Simulation summary

Compound, Space group, System, Method, Remark, Result
baddeleyite (ZrO₂), -, "Va_O, charge +1, spin 1/2, on the O site with 3 Zr at a mean 2.09 Å, about C1 symmetry, nucleus: O with 4 Zr at 2.13 to 2.31 Å, 6.09 Å from the atom with the most spin", HSE, -, smallest-magnitude principal value of the ¹⁷O hyperfine tensor -11.2 MHz; ¹⁷O A-tensor eigenvalue of intermediate magnitude -11.3 MHz; ¹⁷O A-tensor eigenvalue of largest magnitude -15.3 MHz; A_iso^core(¹⁷O) 0.81 MHz
"initially bare Al(110), after adsorbing 26.7 O per nm²", -, 0.90 nm² cell, r²SCAN+rVV10, "a rebuilt layer, which a real surface needn't reach", "initial-state mean Bader charge of the surface aluminum atoms that go on to bond 3 added O 0.00 e; average initial length of the Al–Al back bonds left unbroken by the modification, for surface Al atoms that bond to 3 added O 2.819 angstrom; ⟨d(Al–Al)⟩ of the intact back bonds after modification for surface Al bonded to 3 of the added O atoms 2.893 angstrom"
cubic Sc₂O₃, Ia3̄, "Cr_Sc, 8a site, CN = 6 (O), d_avg = 2.12 Å", DD-RSH-CAM, less sure for a partly filled d or f shell; the host's gap may be too wide; this method missed its lab check, E(3+/+) - E_VBM 0.60 eV; E_CBM - E(3+/+) 6.68 eV; E(+/0) - E_VBM 1.48 eV; E_CBM - E(+/0) 5.80 eV; E(0/−) - E_VBM 5.41 eV; E_CBM - E(0/−) 1.87 eV
"bare Si0.5Ge0.5(100), with buckled dimers (p(2×2))", -, "etch step Br2(g) → Br (on 1 Ge) + Br (on 1 Si) (Br2 breaking its Br-Br bond), simulation box with 1.22 nm² in-plane area", r²SCAN+rVV10, "its k-points omit Γ, so the gap may be too wide; one random arrangement of the alloy", vacuum-referenced highest occupied eigenvalue of the slab prior to the step -5.29 eV; lowest unoccupied level of the slab relative to the vacuum level before reaction -4.72 eV
Ge-substituted perovskite CaTiO₃ (1 Ge on Ti sites per 8 formula units), -, "P1̄, cell relaxed at zero pressure", HSE06 on r²SCAN+rVV10 geometries, not checked against measurements, theoretical band gap 4.05 eV
gas-phase dissociative ionization e⁻ + SiMe2(NHtBu) → SiMe2 + NHtBu⁺ (rearranged) + 2 e⁻, -, -, PBE0-D3(BJ)//ωB97X-D3(BJ), not checked against measurements, thermochemical threshold at 0 K 8.20 eV
monoclinic (P21/c) HfO2 with Sn on 6.25% of the cation sites and uncompensated vacancies on 1.56% of the O sites, -, "stress-free, one quasi-random Hf30Sn2O63 cell", HSE06 on r²SCAN+rVV10 geometries, not checked against measurements, "energy difference from the polar Pca2_1 phase, E − E(Pca2_1) -55.4 meV per formula unit"
amorphous indium gallium zinc oxide with an atomic ratio of In:Ga:Zn = 4:2:3, -, "Ga atom (bonded to 4 O at 1.84 to 1.88 Å), pristine structure from quench run 2", r²SCAN with semicore states, such values missed their lab check; a learned potential made the glass, ⁷¹Ga NMR quadrupolar coupling parameter C_Q -9.2 MHz
unsupported 2-cation-layer Hf₀.₅Zr₀.₅O₂ (100) slab cleaved from the centrosymmetric orthorhombic Pbcn phase, -, "indexing cell: 4.9 × 5.7 × 5.2 Å, cation order: alternating Hf/Zr planes, adsorbates: none", HSE06 on r²SCAN+rVV10 geometries, "not checked against measurements; the film left that phase as it relaxed, and what it became depends on the search", slab energy in excess of the bulk crystal divided by the total area of both surfaces 1.176 J m⁻²; energy with respect to the bulk monoclinic (P21/c) phase 1172.3 meV per cation; magnitude of the vacuum potential step across the slab 0.00 eV
gas-phase dissociative ionization e⁻ + Ru(EtCp)Me → RuMe⁺ + EtCp + 2 e⁻, -, -, PBE0-D3(BJ)//ωB97X-D3(BJ), not checked against measurements; a ground state's spin is unsure, thermochemical threshold at 0 K 11.21 eV
"aqueous conversion of [Co(HO2)(OH)(H2O)4] (octahedral, quartet, ligand bound by 1 O, protonated at O) to [Co(HO2)(OH)(H2O)3] (trigonal bipyramidal, quartet, ligand bound by 1 O, protonated at O)", -, "balanced by liquid water; ligand, in any protonation state: peroxide", LC-ωPBE-D3(BJ)/SMD//B3LYP-D4 with no outer waters, not checked against measurements, change in standard Gibbs free energy at 25 °C -15.1 kJ mol⁻¹
H interstitial in amorphous In-Ga-Zn-O (In:Ga:Zn = 2:3:1), -, mean across sites, HISS, "a learned potential made the glass; not checked against measurements; leaves out levels buried in the valence band, so may be too shallow; some of its traps are shallow in r2SCAN, and may ionise in a larger cell", "filled Kohn-Sham defect level relative to the conduction band minimum (charge -1, as a hydroxyl beside two trapped electrons) -1.51 eV"
the reaction Ru(dmbd)(CO)3(g) + 3 HCHO(g) → Ru(s) + CH3CCH(g) + 3 C2H4(g) + 3 CO2(g), -, "dmbd: 2,3-dimethylbutadiene", optB88-vdW//rev-vdW-DF2, "this method missed its lab check, putting depositions too far uphill", reaction energy without zero-point or thermal corrections -0.32 eV; Gibbs free energy of reaction at 200 °C and 1 bar partial pressure of each gas -2.31 eV; Gibbs free energy of reaction at 300 °C and 1 bar partial pressure of each gas -2.71 eV; Gibbs free energy of reaction at 400 °C and 1 bar partial pressure of each gas -3.11 eV
interstitial B at the coincidence interface of tetragonal MoSi2(110) with Si-terminated 3C-SiC(111), -, "one solute atom per 0.71 nm², matched at 4:9 surface cells, rotated by 0.1°, SiC strained by -2% and -2.3%", GGA-PBEsol, "the same calculation in r2SCAN missed its lab check; an idealized interface, with no sites tried inside the SiC; a lower, rearranged form isn't counted; includes a transfer of charge that parted faces wouldn't have", "Rice-Wang change in cleavage work per impurity atom (negative when embrittling), impurity left on the SiC side of the cleaved interface -1.57 eV"
the aqueous equilibrium [MoO2(O2)(OH)]⁻ + H2O2 ⇌ [MoO(O2)2(OH)]⁻ + H2O, -, "ligand, in any protonation state: peroxide", ωB97M-V/C-PCM//B3LYP-D4 with no outer waters, "not checked against measurements, and ωB97M-V/SMD's mean absolute error on binding constants is 8.1 log units", log Keq at 25 °C 5.2
"a 5-atom Ag cluster on a free monolayer of MoS2, with one top S in 16 missing", -, "lowest form found, unreacted with the surface", rev-vdW-DF2, the same calculation in r2SCAN+rVV10 missed its lab check, per-atom energy with the bulk metal as zero 0.93 eV; mean adsorption energy per atom relative to free atoms (positive = exothermic) 1.84 eV
H₂O₂-mediated oxidation of the silicon model compound Si(SiH₃)(OH)₂–H at the Si–H bond in aqueous solution, -, "1 M etchant, +3 explicit H2O, multi-step oxidation", r²SCAN-D4/SMD//B3LYP-D4, this method missed its lab check, "free energy of activation ΔG_act (25 °C, max. rise from reactants or any prior minimum) 61.2 kJ mol⁻¹; log10(k_Eyring/s⁻¹) per bond at 25 °C with 1 mol/L etchant 2.1"
"amorphous Ta2O5 with 4.7 OH per nm², carrying the product of O-H* + Ru(EtCp)2 → O-Ru(EtCp)* + EtCpH", -, "reaction Ru(EtCp)* + H2 → RuH(EtCp)* + H* (with that H on an atom that held the fragment), 1.27 nm² cell", r²SCAN+rVV10, not checked against measurements; one patch of a glass that a learned potential made; the adsorbed molecule has a nearly broken bond; the slab has a lower form, activation energy Ea referenced to the adsorbed state 1.25 eV
Nb₃S₄, P6₃/m, DFT-r2SCAN optimised crystal structure, r²SCAN, -, vF (Fermi-surface average) 2.54 ×10⁵ m/s
atomic Cl adlayer on Al/Rh-terminated RhAl(110), -, slab area 1.01 × 10⁻¹⁴ cm² per cell, r²SCAN+rVV10//rev-vdW-DF2, not checked against measurements, "mean reaction energy per adsorbate for forming the adlayer from Cl₂(g), at 1.0 nm⁻² -2.38 eV; mean reaction energy per adsorbate for forming the adlayer from Cl₂(g), at 3.0 nm⁻² -2.41 eV; mean reaction energy per adsorbate for forming the adlayer from Cl₂(g), at 4.0 nm⁻² -2.45 eV; mean reaction energy per adsorbate for forming the adlayer from Cl₂(g), at 5.9 nm⁻² -2.28 eV; mean reaction energy per adsorbate for forming the adlayer from Cl₂(g), at 6.9 nm⁻² -2.20 eV; mean reaction energy per adsorbate for forming the adlayer from Cl₂(g), at 7.9 nm⁻² -2.15 eV"
one In atom on free-standing monolayer 1H-WSe2 with one Se vacancy in the upper face, -, where it lands from above, r²SCAN+rVV10, this method missed its lab check, out-of-plane position relative to the sheet center plane 2.83 angstrom
reaction CoCl₂(OH)(g) + e⁻ → CoCl₂⁻(g) + OH(g), -, -, r²SCAN-D4//ωB97X-D3(BJ), not checked against measurements, thermochemical threshold at 0 K -0.01 eV
bare TiN(100), -, "reaction C6H9* + H2O → hexyne + OH* at a full inhibitor layer of 3-hexyne (bound by hexyne → C6H9* + ½ H2; 2.8 per nm²), 1.78 nm² cell, gas at 10 Pa", transition-state theory on r²SCAN+rVV10, this method missed its lab check on layers' densities and losses, "Ea(from adsorbed state, 250 °C) in the Arrhenius rate law 0.50 eV; log10 of the prefactor of the reaction from the adsorbed state in s⁻¹ at 250 °C 12.9; log10 of the surface reaction rate constant relative to the adsorbed state, k in s⁻¹, T = 250 °C 8.0; log10 of the reverse rate constant in s⁻¹ at 250 °C 5.0; Arrhenius activation energy for desorption of the gaseous product at 250 °C 1.14 eV; log10 of the prefactor of desorption of the gaseous product in s⁻¹ at 250 °C 18.1"
L12 NbZn3, Pm-3m, -, r²SCAN, not checked against measurements, Nb s-orbital share of the PDOS at EF 1 %; PDOS_Nb-p(EF)/ΣPDOS(EF) 1 %; PDOS_Nb-d(EF)/ΣPDOS(EF) 77 %; Zn s-orbital share of the PDOS at EF 1 %; PDOS_Zn-p(EF)/ΣPDOS(EF) 17 %; PDOS_Zn-d(EF)/ΣPDOS(EF) 3 %
gas-phase dissociative ionization e⁻ + Si(nBu)Cl2 → Si(nBu)Cl⁺ + Cl + 2 e⁻, -, -, ωB97M-V//ωB97X-D3(BJ), not checked against measurements, thermochemical threshold at 0 K 11.24 eV
one W-for-Si substitution 0.5 Å deep in tetragonal MoSi₂(112) with Si termination, -, -, r²SCAN+rVV10 on rescaled rev-vdW-DF2 geometries, "the same calculation in rev-vdW-DF2 missed its lab check on pure metals; metastable, as a structure with a displaced host atom lies lower", W_Si defect formation energy with chemical potentials from solid W and solid Si 2.57 eV; energy of the impurity at this site relative to the same kind of site 4.4 Å deep (negative means more stable here) -0.16 eV
gaseous TaCl2(OH), -, name: dichloro(hydroxo)tantalum, PBE0-D3(BJ)//ωB97X-D3(BJ), a ground state's spin is unsure, singlet–triplet electronic energy gap (ET − ES) 0.00 eV
amorphous In-Ga-O with In:Ga = 3:1, -, "O atom (bonded to 4 In at 2.17 to 2.35 Å), pristine structure from quench run 3", r²SCAN, such values missed their lab check; a learned potential made the glass, ¹⁷O C_Q 2.42 MHz; asymmetry parameter η of the electric field gradient tensor 0.38
amorphous indium gallium zinc oxide with an atomic ratio of In:Ga:Zn = 2:1:1, -, "In atom (bonded to 5 O at 2.09 to 2.21 Å), pristine structure from quench run 7", LAK on r²SCAN geometries, "such values missed their lab check, which had only other elements; a learned potential made the glass; the sign means little, as η is near 1", quadrupole coupling constant C_Q of ¹¹⁵In 92 MHz
the aqueous oxidation of the Si-Si bond of SiH2(OH)-Si(SiH3)(GeH3)2 (a cluster model of SiGe) by peracetic acid, -, "3 further explicit waters, etchant at 1 mol/L, multistep oxidation", LC-ωPBE-D3(BJ)/SMD//B3LYP-D4, this method missed its lab check; the change with temperature is unreliable, log10(k_Eyring/s⁻¹) per bond at 80 °C with 1 mol/L etchant -3.2
reaction AlCpCl2* → AlCpCl* + Cl* on Al-terminated Al3Ta(110), -, -, rev-vdW-DF2, this method missed its lab check; the top lies below the separated reactants or products, activation energy from the adsorbed reactant 0.46 eV; transition-state energy relative to the gas-phase reactant -2.00 eV
a free-standing (100) film of 6 cation layers cut from antipolar orthorhombic (Pbca) HfO2, -, "indexed on a 10.0 × 5.2 × 5.0 Å cell, with 1 × (O replaced by 2 Cl) on each face per 26 Å² cell", LDA on r²SCAN+rVV10 geometries, not checked against measurements, "surface energy per unit area (mean of both faces, relative to the crystal and free HCl and H2O at 0 K) 1.12 J m⁻²; formation energy relative to bulk monoclinic P21/c and gas-phase HCl and H₂O at 0 K 336.8 meV per cation; E_rel of the parent crystal (reference: bulk monoclinic P21/c) 28.9 meV per cation; E(products) − E(reactants) per O replaced by 2 Cl when the clean slab reacts with HCl and liberates H₂O -1.711 eV; magnitude of the vacuum potential step across the slab 0.00 eV"